Computed values

crystal  symmetry  case  theory  remark  mean electron mass [m_e]
CH4N2Se  P21212  at 1 GPa  DFT (LDA)  -  1.20
BaSrSbI  R3m  -  PBEsol+D3(BJ)  -  0.33
Ag2Zn2AlGaSe6  P1  -4.5% uniaxial strain along [010]  r2SCAN+D3(BJ)  -  0.13
Mg2ZnHgSSe3  Pm  at 2 GPa  DFT (r2SCAN)  -  0.14
Bi2YS4Cl  C2/m  -  vdW-DF3-opt1  -  0.24
C2H6N10O2  P-1  at 4.5 GPa  DFT (LDA)  -  2.70
Mg3Zn3S4Se2  P3m1  +1% uniaxial strain along [1-100]  DFT-PBEsol  -  0.18
HgCoC4N4Se4  I-4  -1.6% biaxial strain in the (001) plane  DFT-PBEsol  doubtful: it relaxed to a cell whose proportions differ from the given one's by over 8%  2.37
MgTl2CdF6  P4/mmm  -  DFT (LDA)  -  0.49
Na3MoO4  I-42m  -  DFT (r2SCAN)  -  2.55
Rb3TeO3F3  R3  -  DFT (r2SCAN)  -  0.68
In2Ga3P4Sb  Cm  -2.4% uniaxial strain along [010]  GAM  -  0.10
RbAgC2  P42/mmc  -  HSE12s  -  0.45
orthorhombic ZnGeN2  Pna21  -  DFT-PBEsol  -  0.18
C12H10I2ZnN2O4  P-1  -  vdW-DF3-opt1  -  2.63
CsCuF6  R-3  +1.5% biaxial strain in the (10-10) plane, other dimensions held  AM05  -  3.84
strontium pyrotantalate (Sr2Ta2O7)  Cmc21  +1.5% uniaxial strain along [010], other dimensions held  DFT-PBEsol  -  0.67
C2H3P  Cmc21  on the lattice of C2H3As  r2SCAN+D3(BJ)  -  1.47
Lu2SeO5  Aem2  -  r2SCAN+rVV10  -  1.62
Ca3Mg6Sb2PAs3  P31m  -  BEEF-vdW  -  0.37
C2H6Zn  P21/c  -  HSE12s  -  1.23
delafossite copper indium oxide  R-3m  +4.5% shear strain between [1-100] and [11-20]  hybrid DFT (HSE06)  -  0.46
BaCaBiF  P4/nmm  -  DFT (r2SCAN)  -  0.70
NiAs-type magnesium telluride  -  +1% uniaxial strain along [11-20]  MN12-L  -  0.33
C14H10N4O4  P-1  -2.4% uniaxial strain along [100]  DFT (LDA)  -  3.23
gold(I) cyanide (AuCN)  R3m  -  rVV10  -  0.45
C4H20Cl6Ir2O6  P-1  -0.8% biaxial strain in the (001) plane  HSE06+D3(BJ)  doubtful  3.70
InAl4As4Sb  R3m  +1% biaxial strain in the (0001) plane, other dimensions held  DFT (r2SCAN)  -  0.10
Mg3Y2O6  R3m  -  DFT-PBEsol  -  0.47
Tl2CaPbBr6  Fm-3m  -  hybrid DFT (HSE06)  -  0.55
C7H9NO2S  P1  +1.5% biaxial strain in the (100) plane, other dimensions held  rVV10  doubtful: the cell isn't fully relaxed  1.94
scandium(III) sulfide (Sc2S3)  Fddd  +1.2% biaxial strain in the (001) plane  r2SCAN+D3(BJ)  doubtful  0.48